DFT results

nitrogen vacancy (V_N) in the vicinity of the Al2O3/Al0.25Ga0.75N(0001) interface, depth 3.5 Å in Al0.25Ga0.75N, interface 2 = N-polar (000-1) Al0.25Ga0.75N meeting Al2O3, 4 Ga nearest neighbours; hybrid DFT (HSE06) (remark: one site in one model; this method missed its lab check); effective correlation energy U (charge +1): 2.45 eV; effective correlation energy U (charge 0): -0.04 eV
near-interface V_Si in the HfO2/SiO2/Si(110) gate stack, 0.6 Å into the Si from interface 4, the lower (110) face of Si against SiO2, at a site bonded to 1 O + 3 Si; HISS (remark: one site in one model; the defect moves or rebonds away from this site; includes a wider rearrangement of the stack; not converged with the cell's size; the same calculation in HSE06 missed its lab check); effective correlation energy U (charge +1): -0.57 eV; effective correlation energy U (charge 0): 2.32 eV; effective correlation energy U (charge -1): -0.61 eV